Computed values

| formula | symmetry | functional | remark | E_form [eV atom⁻¹] | measured |
|---|---|---|---|---|---|
| ordered CuIn0.75Ga0.25O2 | No. 12 | MACE-MPA-0+D3(BJ) (machine-learned potential) | - | -1.31 | - |
| Cd1 Hg4 Mg1 O6 | No. 156 | revPBE | - | -0.77 | - |
| paraelectric LiNbO3 | No. 167 | DFT-PBEsol | doubtful: it includes the strain energy of another functional's geometry | -2.62 | LiNbO3 (hexagonal, R3c): formation enthalpy = -1365.2 kJ/mol, or -2.8299 eV/atom (298 K) |
| Al1 C4 Cr6 Si1 | No. 187 | DFT-PBE | doubtful | -0.08 | - |
| Al1 As1 P1 Tl1 | No. 156 | TPSS | - | -0.10 | - |
| Ag1 Al9 Cu1 Ir1 | No. 99 | DFT-PBEsol | - | -0.15 | - |
| Sc2InAlN4 | P4/mmm | PET-OMAD-S (machine-learned potential) | - | -1.23 | - |
| Al2Hf2O7 | C2/m | vdW-DF-C09 | - | -3.24 | - |
| C1 Hf2 N2 V1 | No. 71 | DFT-PBE | doubtful | -1.26 | - |
| ordered Mg0.25Cd0.25Zn0.5O | No. 156 | DFT-PBE | - | -1.60 | - |
| ordered CaMg0.5Cd0.5NI | No. 35 | PBEsol+D3 | - | -0.95 | - |
| ordered CdS0.4Se0.4Te0.2 | No. 107 | PET-MAD-S 1.6 (machine-learned potential) | - | -0.62 | - |
| Se2 Sr1 Ta1 | No. 187 | DFT-PBE | doubtful: it includes the strain energy of another functional's geometry | -0.66 | - |
| NiMnSb | I-4m2 | AM05 | not the ground state; doubtful: it includes the strain energy of another functional's geometry | 0.04 | - |
| w-BN | - | DFT-PBE | - | -1.19 | formation enthalpy = -262 kJ/mol (w-BN (wurtzitic), 298 K, derived from measured w-BN to h-BN transformation enthalpy, differential scanning calorimetry) |
| Cl6 Cs2 Mn1 Tl1 | No. 225 | vdW-DF-C09 | - | -1.87 | - |
| Al2 B6 Co1 | No. 166 | DFT-r2SCAN | not the ground state; doubtful: it includes the strain energy of another functional's geometry | -0.04 | - |
| Ag1 Cl2 Cu1 | No. 160 | AM05 | - | -0.32 | - |
| Ge1 Ni1 Pd1 | No. 129 | DFT-PBEsol | - | -0.51 | - |
| Bi2 Mg1 Zr1 | No. 166 | MACE-MPA-0 (machine-learned potential) | - | -0.16 | - |
| Al1 C2 Ge1 Ti4 | No. 187 | DFT-PBEsol | doubtful: it includes the strain energy of another functional's geometry | -0.83 | - |
| As1 Ca2 Fe7 P3 | No. 31 | DFT-PBE | - | -0.49 | - |
| ordered Sn0.5Si0.5O2 | No. 30 | DFT-PBEsol | doubtful: it includes the strain energy of another functional's geometry | -2.10 | - |
| La4 O9 Y2 | No. 146 | DFT-PBEsol | - | -3.49 | - |